First-principles data

crystal & space group & system & functional & average volume per atom [Å^3/atom] \\
\hline
orthorhombic Mg$_{6}$ZnSn & Amm2 & - & HSE06 hybrid DFT & 21.8 \\
tetragonal LiKMoSe$_{4}$ & I$\bar{4}$ & - & r2SCAN+rVV10 & 36.2 \\
orthorhombic Si$_{2}$CGe & Fmm2 & under uniaxial strain of -0.8% in the [001] direction & GGA-PBEsol & 16.2 \\
monoclinic Sc$_{4}$PbGe$_{3}$ & Cm & - & PET-OMAD-S (machine-learned potential) & 20.1 \\